{"compound": "orthorhombic CaO3Ti", "space_group": "Pnma, no. 62", "method": "r²SCAN+rVV10", "density [g/cm³]": 4.08, "energy above competing phases [meV/atom]": -41, "cohesive energy [eV/atom]": 6.65, "measured": "density = 4.1 g/cm³ (293 K)"}
{"compound": "K2BeF4", "space_group": "Pnma", "method": "r²SCAN+rVV10", "density [g/cm³]": 2.77, "energy above competing phases [meV/atom]": -35, "cohesive energy [eV/atom]": 4.69}
{"compound": "SbSr", "space_group": "P-62m, no. 189", "method": "r2SCAN meta-GGA", "density [g/cm³]": 4.61, "energy above competing phases [meV/atom]": -22, "cohesive energy [eV/atom]": 3.34}
{"compound": "Co3Cr4O24P6", "space_group": "P-1, no. 2", "method": "r²SCAN+rVV10", "density [g/cm³]": 4.02, "energy above competing phases [meV/atom]": -11, "cohesive energy [eV/atom]": 5.52}
{"compound": "HfSc", "space_group": "P-6m2, no. 187", "method": "r2SCAN meta-GGA", "density [g/cm³]": 8.02, "energy above competing phases [meV/atom]": 43, "cohesive energy [eV/atom]": 5.18, "states at Fermi level [per eV per atom]": 1.36}
{"compound": "Pd4Te", "space_group": "Fdd2, no. 43", "method": "r2SCAN meta-GGA", "density [g/cm³]": 11.09, "energy above competing phases [meV/atom]": 49, "cohesive energy [eV/atom]": 3.92, "states at Fermi level [per eV per atom]": 0.65, "measured": "Pd4Te (primitive cubic): density = 11.4 g/cm³ (pycnometry)"}
{"compound": "Mn3O4Rb2", "space_group": "Ibam, no. 72", "method": "r2SCAN meta-GGA", "density [g/cm³]": 4.60, "energy above competing phases [meV/atom]": 8, "cohesive energy [eV/atom]": 4.25}
{"compound": "BaCuSe3Y", "space_group": "Cmcm, no. 63", "method": "r2SCAN meta-GGA", "density [g/cm³]": 5.62, "energy above competing phases [meV/atom]": -60, "cohesive energy [eV/atom]": 4.79}
{"compound": "Ta5W4", "space_group": "I4/mmm", "method": "r2SCAN meta-GGA", "density [g/cm³]": 17.82, "energy above competing phases [meV/atom]": 8, "cohesive energy [eV/atom]": 8.05, "states at Fermi level [per eV per atom]": 0.78}
{"compound": "Zr2Mn3Ni", "space_group": "P63/mmc", "method": "r2SCAN meta-GGA", "density [g/cm³]": 6.97, "energy above competing phases [meV/atom]": 7, "cohesive energy [eV/atom]": 4.53, "states at Fermi level [per eV per atom]": 0.79}
{"compound": "ordered GeTe0.5S0.5", "space_group": "Pm, no. 6", "method": "r²SCAN+rVV10", "density [g/cm³]": 5.02, "energy above competing phases [meV/atom]": 95, "cohesive energy [eV/atom]": 3.52}
{"compound": "CdI2-type Te2Ti", "method": "r2SCAN meta-GGA", "density [g/cm³]": 5.82, "energy above competing phases [meV/atom]": -36, "cohesive energy [eV/atom]": 3.90, "states at Fermi level [per eV per atom]": 0.39, "measured": "density = 6.34 g/cm³ (hexagonal), cohesive energy = 3.84 eV per atom (heats of formation)"}
{"compound": "Cu2Zn", "space_group": "P-3m1, no. 164", "method": "r2SCAN meta-GGA", "density [g/cm³]": 8.77, "energy above competing phases [meV/atom]": 50, "cohesive energy [eV/atom]": 3.12, "states at Fermi level [per eV per atom]": 0.26}
{"compound": "TaRu2", "space_group": "I4/mmm", "method": "r2SCAN meta-GGA", "density [g/cm³]": 13.79, "energy above competing phases [meV/atom]": 248, "cohesive energy [eV/atom]": 6.96, "states at Fermi level [per eV per atom]": 0.89}
{"compound": "ScGeO", "space_group": "P4/nmm", "method": "r2SCAN meta-GGA", "density [g/cm³]": 4.73, "energy above competing phases [meV/atom]": 88, "cohesive energy [eV/atom]": 5.84, "states at Fermi level [per eV per atom]": 0.18}
{"compound": "CSi2V4", "space_group": "Pbam, no. 55", "method": "r2SCAN meta-GGA", "density [g/cm³]": 5.28, "energy above competing phases [meV/atom]": 97, "cohesive energy [eV/atom]": 5.67, "states at Fermi level [per eV per atom]": 0.57}